Ti2MoAlC2 in P63mc, Ga substituting for Al, 1 in 8; PBEsol; density of electronic states g(E) within roughly 0.4 eV on either side of the Fermi level: 0.347 states/eV per atom
tetragonal TiAu₂ in I4/mmm, Mg substituting for Au (Mg_Au), Mg doping level: 25%; PBEsol (remark: doubtful: the cells may differ in a second way, such as a distortion that only some of them made, so their differences needn't come from the stated change); density of electronic states g(E) within roughly 0.4 eV on either side of the Fermi level: 0.810 states/eV per atom; spin polarization near EF: 22.92 %; net spin magnetization integrated over the cell: 1.555 Bohr magnetons; largest local magnetic moment (spin contribution): 0.777 Bohr magnetons
SnGe5Si8 in R3m; PBEsol; density of electronic states g(E) within roughly 0.4 eV on either side of the Fermi level: 0.107 states/eV per atom
tetragonal BaPtSi₃ in I4mm; HISS; density of electronic states g(E) within roughly 0.2 eV on either side of the Fermi level: 0.281 states/eV per atom
tetragonal HfFe₄Ge₆ in I4̄2m; PET-OMat-S (machine-learned potential); formation energy from the elements: -0.2 eV per atom
orthorhombic K₂TlPO₄ in Imm2, (100) face, 5.7 Å slab; HSE06; CBM depth below vacuum: 0.6 eV
trigonal TiPt₂SSe₅ in P3m1, neutral Pt monovacancy (V_Pt) (next to 6 Se), 36 atoms per supercell, pure elements as reference; r2SCAN+D3(BJ); formation enthalpy: 3.5 eV
tetragonal Y₅ScCu₄ in P4/mmm, (110) face, 9.7 Å slab; PET-OMat-S (machine-learned potential); surface energy γ: 0.9 J m⁻²
hexagonal Ir in P6₃/mmc, (0001) face, 11.1 Å slab; HSE06; density of electronic states g(E) within roughly 0.2 eV on either side of the Fermi level: 0.858 states/eV per atom
monoclinic Ba₂Zr₆O₁₃ in C2/m, neutral Zr monovacancy (V_Zr) (site 2 of 3), 42 atoms per supercell; r2SCAN; mean outward displacement of first-shell atoms from the defect site: 0.337 Å; maximum host-atom displacement Δr_max: 0.586 Å
KNaTiF6 in P312, neutral F vacancy, 27-atom cell; HSE03; calculated maximum gap around the Fermi energy: 5.374 eV; calculated energy gap between occupied and unoccupied states: 0.541 eV; net spin magnetization integrated over the cell: 1 Bohr magnetons; largest local magnetic moment (spin contribution): 0.744 Bohr magnetons
TlCO₂H, (001)-oriented film, film thickness ~9 Å; PBEsol; calculated smallest direct gap: 2.909 eV
SnBr2 in P63/m; r2SCAN; formation energy from the elements: -1.0 eV per atom [experiment: SnBr2 (Pnma): formation enthalpy -63.6 kcal/mol (single crystal, 298 K)]
hexagonal NiIn₆Bi₂ in P6̄2m, (101̄0) face, 13.8 Å slab; HSE06 (remark: doubtful: it includes the strain energy of another functional's geometry); surface energy γ: 0.4 J m⁻²
cubic Nb₃CoC₄ in Pm3̄m; HSE06; calculated bandgap energy: 0.0 eV
rhombohedral Hf₆NbC₇ in R3̄m, neutral C monovacancy (V_C) (site 3 of 4), 42 atoms per supercell; r2SCAN; mean outward displacement of first-shell atoms from the defect site: 0.100 Å; maximum host-atom displacement Δr_max: 0.104 Å
rhombohedral K₄BeAs₂ in R3̄m, Te substituting for As (Te_As), 1-in-8 replacement; r2SCAN+SOC; calculated maximum gap around the Fermi energy: 1.073 eV; calculated energy gap between occupied and unoccupied states: 0.000 eV
tetragonal Li₂AlGaSe₄ in P4̄2m; HSE06; mixing enthalpy with respect to P4̄m2 LiGaSe₂ and P4̄m2 LiAlSe₂: 0.585 meV per atom
NbMo in Fd-3m; PBEsol; density of electronic states g(E) within roughly 0.2 eV on either side of the Fermi level: 0.633 states/eV per atom; avg. Fermi velocity vF: 7.855 10⁵ m/s; Hill-averaged shear modulus GH: 87.44 GPa; modulus of elasticity (Hill average): 233.2 GPa; elastic stiffness coefficient c11: 406.4 GPa; elastic stiffness coefficient c12: 147.1 GPa
CoNiV4Se8 in P-1; MACE-MPA-0 (machine-learned potential); Hill-averaged shear modulus GH: 42.06 GPa; modulus of elasticity (Hill average): 104.2 GPa; maximum zone-centre vibrational frequency of the computational cell: 277.6 cm^-1; mixing enthalpy with respect to C2/m NiV₂Se₄ and C2/m CoV₂Se₄: 0.386 meV per atom; VRH Poisson's ratio: 0.239; longitudinal acoustic velocity (polycrystalline average): 4.357 km/s
trigonal Mg₂CdHgTe₄ in P3m1, (112̄0) face, 11.4 Å slab; HISS; calculated smallest direct gap: 2.409 eV
tetragonal Y₄TaN₅ in I4, (110) face, 5.3 Å slab; HSE06; calculated bandgap energy: 0.0 eV
orthorhombic B₄PAs₂Sb in Pmm2, Si substituting for P (Si_P), 1-in-8 replacement; HSE06; calculated maximum gap around the Fermi energy: 1.231 eV; calculated energy gap between occupied and unoccupied states: 0.000 eV
In₂Ga₄Te₃S₃, Sb substituting for Te (Sb_Te) (next to 1 Ga and 2 In) in a sheet, Sb doping level: 16.7%; HSE06; calculated maximum gap around the Fermi energy: 1.271 eV; calculated energy gap between occupied and unoccupied states: 0.000 eV